First-principles data

oxygen adlayer on a Pd(111) slab strained by +10% by HSE06 (our DFT code, free layers: 4, layers: 6) → O adsorption energy at 1/4 ML -1.46 eV, change in work function at 1/4 ML 0.46 eV
oxygen adlayer on a Re(0001) slab strained by -2% by the mean of r²SCAN and BEEF-vdW → O adsorption energy at 1/4 ML -3.41 eV, O adsorption energy from 1/4 to 1/2 ML -3.29 eV, change in work function at 1/4 ML 0.10 eV, upright O vibration at 1/4 ML 559 cm⁻¹, energy of swapping the top two layers under oxygen 0.00 eV/atom
O-covered Rh monolayer on Rh/Os(0001) by RPA (GPAW, free layers: 2, layers: 4) → O adsorption energy at 1/4 ML -1.94 eV, O adsorption energy from 1/4 to 1/2 ML -1.56 eV
O* on +3%-strained Ni_ML/Cu/Ni(111) by the mean of r²SCAN and BEEF-vdW → O adsorption energy at 1/4 ML -2.72 eV, energy of swapping the top two layers under oxygen 0.40 eV/atom